Computed values

Task: estimate the LDA result for AuCu2 (P63/mmc).
Answer: DOS within ~0.4 eV of EF 0.285 states/eV per atom